DFT results

Calculations on Fe on Ga's site with added H near the interface of SiO2 on the polar faces of GaN (3.2 Å deep in GaN, interface 1, Ga-face (0001) GaN/SiO₂) with TASK (remark: one site in one model; shallow levels aren't counted; its depth differs with its charge) yield a q(EF = E_VBM), GaN of 1 e and a most stable defect charge when the Fermi energy is at the bottom of the GaN conduction band of -1 e.